Computed values

Calculations on the reaction O-SiH2(NHtBu)* + HCOOH → O-SiH2(O2CH)* + tBuNH2 (co-reactant's ligand exchange; following O-H* + SiH2(NHtBu)2 → O-SiH2(NHtBu)* + tBuNH2; the grafted Si is bonded to one O of the surface) on (101) surface of α-cristobalite SiO2 with 4.9 Q³ silanols per nm² (slab area 1.63 nm² per cell) with rev-vdW-DF2//r²SCAN+rVV10 (remark: not checked against measurements) yield a reactant adsorption energy (negative if bound) of -0.65 eV, an E(separated products) − E(separated reactants) of 0.06 eV and a reaction energy at the best site found, after byproduct desorption and relative to the separated reactants of -0.15 eV. Calculations on the reaction C2H5* + H* → C2H6(g) (recombinative desorption) at two top atoms that face each other across a trough (Al-C2H5 and Sb-H) on otherwise adsorbate-free AlSb(110) surface (periodic surface cell, 1.61 nm²) with transition-state theory on RPBE//r²SCAN+rVV10 (remark: r2SCAN+rVV10 missed its lab check on barriers) yield a log10 of the rate constant in s⁻¹ at 400 °C of 5.5, a log10 of the rate constant in s⁻¹ at 550 °C of 6.8 and a log10 of the rate constant in s⁻¹ at 700 °C of 7.7. Calculations on a Ga atom (bonded to 5 O at 1.84 to 2.07 Å; 2.3 Å from the defect's centre; 6.9 Å into the β-Ga2O3 from the other interface) at an O vacancy (charge +2; 6.0 Å into the β-Ga2O3 from the interface) in a stack of a-Al2O3/(-201) β-Ga2O3 heterostructure with HSE06 ΔSCF (remark: atoms' shifts narrowly missed their lab check; one small model of the interface; the glass has partly ordered) yield a Ga 2p core-level shift relative to the same atom in the defect-free structure of 0.91 eV. With rev-vdW-DF2, we obtain for an ordered monolayer of the carboxylic acid C12H24O3 (R-COOH → RCOO* + H*, R = 11-hydroxyundecyl, H* on a surface anion) on bare wurtzite ZnO(10-10) (3.98 molecules per nm², 2 per cell) (remark: this kind of calculation missed its lab check) a SAM thickness (uncoated surface's top atom to molecules' top atom, H atoms excluded) of 12.1 angstrom. Calculations on Al on B's site next to B on N's site in h-BN [P63/mmc] (at the measured lattice, charge +1, spin 1/2, about Cs symmetry, nucleus: N with 3 B at 1.40 to 1.46 Å, 2.71 Å from the atom with the most spin, mean of 2 alike) with PBEsol on HSE06 geometries yield a ¹⁴N isotropic hyperfine coupling constant of 0.65 MHz, a ¹⁴N anisotropic hyperfine constant b (A∥ = a + 2b) of 2.31 MHz, a ¹⁴N quadrupole coupling constant e²qQ/h of 0.67 MHz and a spin density integrated over the atom's Voronoi cell of 0.043 electrons. With r²SCAN+rVV10, we obtain for the reaction Si-CH3 + CH3OH → Si-OCH3 + CH4 of one molecule with one Si-CH3 bond in methylated silica glass (SiCOH) with equal numbers of methyl groups and Si atoms (simulation cell Si22C22O33H66) (at a typical Si–C linkage of 1.84 Å, target Si bonded to 3 O and 1 C, leaving C to 3 H and 1 Si, with Si–C–X angles of 110°, 111° and 113°) (remark: not checked against measurements; the glass is a bond-switching model) an energy of the molecular precursor state relative to the gas-phase molecule plus the empty glass of -0.25 eV. Calculations on the reaction SiCl4 → SiCl3* + Cl* (dissociative adsorption) on bare α-Al2O3(0001) (slab area 1.37 nm² per cell) with r²SCAN+rVV10 yield a zero-point correction to the barrier height measured from the adsorbed reactants of -0.02 eV, a zero-point energy correction to the transition-state energy relative to the separated reactants of -0.01 eV, a change in zero-point energy upon adsorption, before any reaction of 0.02 eV and a zero-point energy correction to ΔE_rxn (separated reactants → product) of 0.01 eV. With HSE06 on r²SCAN geometries, we obtain for a Ga atom (bonded to 5 O; 3.58 Å from the defect) at interstitial H (charge +1; as a hydroxyl; nearest metals Zn at 2.4 Å, Ga at 2.6 Å, In at 2.7 Å, Ga at 2.9 Å and Ga at 3.3 Å) in amorphous oxide with a metal composition of In:Ga:Zn = 1:4:1 (remark: such values missed their lab check; a learned potential made the glass; the sign means little, as η is near 1) a ⁷¹Ga C_Q of -19.2 MHz. Calculations on the removal of one surface atom as GeH3(g) on Ge(110):H with one H on every top-layer Ge atom, plus 4.4 adsorbed H per nm² (1.36 nm^2 surface supercell) with RPBE//r²SCAN+rVV10 (remark: not checked against measurements; a rebuilt layer, which a real surface needn't reach; an upper bound) yield an E_rem, lowest value among the sites found, any ligands sourced from the surface of 2.14 eV. Calculations on a Cl dopant on an O site paired with a Mg dopant on a Zr site in m-ZrO2 (charge 0, spin 1/2, on the O site with 3 Zr at a mean 2.09 Å, about C1 symmetry, nucleus: Zr with 7 O at 2.05 to 2.33 Å, 2.15 Å from the atom with the most spin) with DD-PBE0 on HSE06 geometries (remark: this charge is never the stable one; the isotropic part is numerically unsure by about 3 MHz; the isotropic part lacks core polarization) yield an isotropic ⁹¹Zr HFCC of 9.86 MHz. Calculations on an In atom (bonded to 4 O; to 5 O without the defect; 2.73 Å from the defect) at an O vacancy holding one H (charge +1; as H on metal; the missing O was bonded to 2 In and 1 Ga; nearest metals Ga at 1.9 Å, In at 2.7 Å, Ga at 3.0 Å, Ga at 3.2 Å and In at 3.2 Å) in amorphous In-Ga-O with In:Ga = 1:2 with LAK on r²SCAN geometries (remark: such values missed their lab check, which had only other elements; a learned potential made the glass; the sign means little, as η is near 1) yield a ¹¹⁵In C_Q of 283 MHz. Calculations on the reaction Al(OH)2* + F* + H2O(g) → Al(OH)3* + HF(g) at the added Al atom (originally bonded to 5 F) on α-AlF3(01-12) + 1 AlF3 (1.92 nm^2 surface supercell) with ωB97M-V//r²SCAN+rVV10 (remark: not checked against measurements; a state is an ion pair, not a neutral adsorbed molecule) yield a reaction energy of the ligand's uptake of 0.10 eV. With DFT-r2SCAN, we obtain for AlAs:O (F-43m, N_O = 3.4×10²⁰ cm⁻³, 1.56% of As sites) (neutral impurities periodically arranged on sites of 3m symmetry, undoped crystal's r2SCAN cell dimensions, no spin-orbit interaction) (remark: not checked against measurements) a change in VBM energy due to doping, with the host atom cores as reference of -0.010 eV, a remaining spectral weight at the top of the valence band of 94 %, an O character of the VBM of 0.2 %, a minority-minus-majority spin splitting of the valence band maximum (VBM) of 0.005 eV, a conduction-band shift ΔEc relative to the undoped crystal, aligned at the host cores of 0.033 eV and a remaining spectral weight at the bottom of the conduction band of 92 %. With RPBE//r²SCAN+rVV10, we obtain for the etch reaction CuCl(s) + CO(g) → CuCl(CO)(g) of CuCl (bulk) [F-43m] (remark: only r2SCAN+rVV10 has a lab check's verdict) an overall reaction energy per atom removed of -0.60 eV. With harmonic transition-state theory on r²SCAN+rVV10//rev-vdW-DF2, we obtain for the reaction Ir(cyclo[CCHCHCHCH])(CH2CHCHCH2)* → Ir(CH2CHCHCH2)* + cyclo[CCHCHCHCH]* on Ir(100) (remark: the same calculation in rev-vdW-DF2 missed its lab check on barriers; an adsorbate's ring lies on the surface, and has nearly left its metal) a log10 of the rate constant of the forward reaction in s⁻¹ at 200 °C of 4.7, a log10 of the rate constant of the forward reaction in s⁻¹ at 300 °C of 6.1 and a log10 of the rate constant of the forward reaction in s⁻¹ at 400 °C of 7.1. With HSE06 on r²SCAN geometries, we obtain for CdTe (F-43m) with Sb on 6.25% of the Te sites (9.0×10²⁰ cm⁻³) (periodic array of neutral dopants, at the undoped r2SCAN+rVV10 lattice, no spin-orbit coupling) (remark: not checked against measurements) a hole Fermi energy (Ev − EF) with the acceptors replaced by host atoms and their holes compensated by jellium of 0.209 eV.